Simulation summary

According to r2SCAN meta-GGA, the (001) surface of RuAs (Pnma) (ending in As over Ru) has a tensile surface stress τ averaged over in-plane directions of 1.1 N/m.
According to r²SCAN+rVV10, the (10-11) surface of SrCa2Bi2 (P-3m1) (ending in Ca over Bi) has a tensile surface stress τ averaged over in-plane directions of 0.6 N/m.
At the r2SCAN meta-GGA level, the (10-10) surface of NdAgPb (P63mc) (ending in AgPb over 2 Nd) shows a tensile surface stress τ averaged over in-plane directions of 0.9 N/m.
At the r2SCAN meta-GGA level, a (10-13)-oriented surface of TaNb<sub>2</sub>B<sub>6</sub> (P6/mmm) (top layer 3 B, then TaNb<sub>2</sub>) shows a tensile surface stress τ averaged over in-plane directions of 4.9 N/m.
According to r2SCAN meta-GGA, a (100)-oriented surface of Co<sub>2</sub>NbGa (Fm-3m) (top layer a half layer of Co, then NbGa) has a tensile surface stress τ averaged over in-plane directions of 3.0 N/m.
According to r2SCAN meta-GGA, the (10-11) surface of hexagonal WSi2 (P6222) (ending in half a plane of Si over Si) has a tensile surface stress τ averaged over in-plane directions of 3.1 N/m.
According to r²SCAN+U+rVV10, a (10-10)-oriented surface of Cs<sub>3</sub>Cr<sub>2</sub>Cl<sub>9</sub> (P6<sub>3</sub>/mmc) (top layer a half layer of Cs, then Cl) has a tensile surface stress τ averaged over in-plane directions of 0.1 N/m.
At the r2SCAN meta-GGA level, the (001) surface of Ca4Ir (I41/amd) (ending in 2 Ca over Ir) shows a tensile surface stress τ averaged over in-plane directions of 0.0 N/m.
At the r2SCAN meta-GGA level, a (01-12)-oriented surface of Cs<sub>3</sub>(B<sub>12</sub>H<sub>12</sub>)Cl (R-3m) (top layer a half layer of Cs<sub>2</sub>H<sub>4</sub>, then H) shows a tensile surface stress τ averaged over in-plane directions of 0.0 N/m.
At the r²SCAN+U level, a (110)-oriented surface of Mn<sub>2</sub>Sn<sub>3</sub>O<sub>8</sub> (C2/m) (top layer O, then O and Mn) shows a tensile surface stress τ averaged over in-plane directions of 1.0 N/m.
At the r2SCAN meta-GGA level, the (100) surface of EuPt2 (Fd-3m) (ending in half a plane of Pt over Eu) shows a tensile surface stress τ averaged over in-plane directions of 1.7 N/m.
According to r²SCAN+rVV10, the (001) surface of CH5B9Br5Cs (P4/nmm) (ending in half a plane of Cs over Br) has a tensile surface stress τ averaged over in-plane directions of 0.0 N/m.